DFT results

## L12 NbRu3, palladium incorporated on the ruthenium sublattice, 1 out of 24
DFT-PBEsol results
density of states within about 0.4 eV of the Fermi energy: 1.041 states/eV per atom

## Ba3Ti2InO9 (P-3m1), neutral O vacancy (next to 1 In and 1 Ti), 30-atom cell
DFT (r2SCAN) results
density of states within about 0.4 eV of the Fermi energy: 0.000 states/eV per atom
total magnetic moment per cell: 0.000 μB
maximum atom-resolved spin moment: 0.000 μB